Crystal; Symmetry; Functional; Computed direct gap Eg,dir [eV]
wurtzite BeS; P63mc; HSE06@PBE; 6.217